When the etch step (*Ge)GeI3 → *GeI + GeI2(g) (GeI2 leaving; once the site has reacted with 2 HI) on Ge(100)-(2×1):H with one H per dimer atom (computational cell spanning 1.28 nm² in the surface plane) is calculated with HSE06-D3(BJ)//r2SCAN+rVV10 (remark: its k-points omit Γ, so the gap may be too wide), the theoretical HOMO–LUMO gap of the thin slab before the step, including surface states is 1.50 eV, the vacuum-referenced highest occupied eigenvalue of the slab prior to the step is -5.63 eV and the slab LUMO energy vs. vacuum before the reaction step is -4.14 eV. We ran RPBE//r2SCAN+rVV10 on the etch step *ZnF2 + *O + HF(g) + H2O(g) → *ZnF2-F + *O-H + H2O(g), where F is shared with Zn and Zn (HF splitting its H-F bond over ZnF2 and O, with H2O as the proton's relay) on fluorinated wurtzite ZnO(0001), with 5.6 bridging F per nm² (simulation cell with a 1.08 nm² cross-section parallel to the surface) (remark: not checked against measurements; other bonds change too; the polar slab has an unscreened field; the product isn't quite the equation's) and found that its reaction energy from the separated reactants to the separated products is -0.19 eV, its energy change from the separated reactants to the products as adsorbed, desorption not included is -0.76 eV and its desorption energy (E<sub>des</sub>) of the gas-phase product is 0.56 eV. We ran r2SCAN on an O atom (bonded to 3 Ga; 3.95 Å from the defect) at interstitial H (charge +1; as a hydroxyl; nearest metals Ga at 2.2 Å, Ga at 2.4 Å, Ga at 2.6 Å, Ga at 3.1 Å and Zn at 3.3 Å) in amorphous GaZnO_x (Ga/Zn = 2/1) (remark: not checked against measurements; a learned potential made the glass; without the cell's charged background, about 0.2 eV higher per unit of positive charge; with the core hole its sign may differ) and found that its O 1s binding energy shift in the initial-state approximation, relative to the O mean in the pristine film is 0.04 eV and its defect-induced initial-state shift in the O 1s binding energy of the same atom is 0.05 eV. When a Ga vacancy with added 2 H near the interface of Al2O3 on GaN(0001) (3.4 Å into the GaN from interface 1, the Ga face, (0001), of GaN against Al2O3) is calculated with HSE06 (remark: one site in one model), the net spin polarization N↑ − N↓ in charge state +2 is 1 Bohr magnetons and the maximum Hirshfeld spin moment on a single atom (N), charge state +2 is 0.60 Bohr magnetons. When an In atom (neighbours O at 2.15, 2.17, 2.23, 2.24 and 2.26 Å; H at 1.74 Å; nearest metal Zn at 3.00 Å; 1.74 Å from the defect) at an O vacancy holding one H (charge -1; as H on metal; the missing O was bonded to 1 In, 1 Ga and 1 Zn; nearest metals Zn at 1.7 Å, Ga at 1.7 Å, In at 2.3 Å, In at 2.8 Å and Zn at 3.2 Å) in In-Ga-Zn oxide (amorphous, 2:1:3 metal atomic ratio) is calculated with HSE06 on r2SCAN geometries (remark: such values missed their lab check, which had only other elements; a learned potential made the glass; it may ionize in a larger cell; metals trap two of the electrons, and in HSE06 such forms are almost never as stable as charge +1), the ¹¹⁵In C_Q is -353 MHz and the asymmetry parameter of the nuclear quadrupole interaction is 0.31. We ran HSE06 on As on Si's site next to Cl on C's site in 4H-SiC (P63mc) (4H polytype, charge -1, spin 1/2, on the hexagonal site of C and the hexagonal site of Si, about C1 symmetry, nucleus: Si with 3 C at 1.83 to 1.84 Å and 1 Cl at 2.40 Å, with the most spin) (remark: the isotropic part lacks core polarization) and found that its isotropic HFCC of ²⁹Si is -87.1 MHz and its ²⁹Si anisotropic hyperfine parameter b (with A∥ = a + 2b) is -39.1 MHz. We ran r2SCAN on transport of a substitutional P atom with an accompanying vacancy on the Al sublattice along the Σ3 (111)[1-10] symmetric tilt grain boundary of CsCl-prototype IrAl (remark: not checked against measurements) and found that its migration barrier along [1-10] is 1.81 eV, its migration barrier along [11-2] is 1.81 eV, its minimum migration barrier over directions, relative to the bulk value is -0.82 eV and its migration barrier in the easiest direction minus the bulk's, plus the segregation energy is -1.46 eV. We ran PBEsol on HSE06 geometries on Sc on Zr's site next to interstitial H in monoclinic ZrO2 (P21/c) (charge -1, spin 1/2, about C1 symmetry, nucleus: Zr with 7 O at 2.13 to 2.26 Å, with the most spin) (remark: this charge is never the stable one) and found that its Voronoi spin population of the atom is 0.248 electrons.